First-principles data

We ran DFT (r2SCAN) on N on O's site in amorphous In2O3 (at an O site originally bonded to In at 2.12 Å, In at 2.13 Å, In at 2.26 Å, In at 2.36 Å, Fermi level at the conduction band minimum, against ½N2 and ½O2) (remark: a learned potential made the glass; not checked against measurements, and a related check on crystals missed; a single hole may be bound too weakly; one site in one model) and found that its ΔE$_{f}$ (charge 0) is 4.83 eV.
We ran harmonic transition-state theory on optB88-vdW//rev-vdW-DF2 on AlH(CH$_{3}$)$_{2}$Cl* dissociation into AlH(CH$_{3}$)Cl* and CH$_{3}$* on the Al-terminated θ-CuAl$_{2}$(001) surface (remark: the same calculation in rev-vdW-DF2 missed its lab check on barriers) and found that its 300 °C reverse rate constant per site at unit coverages, log10(k/s⁻¹) is 6.5.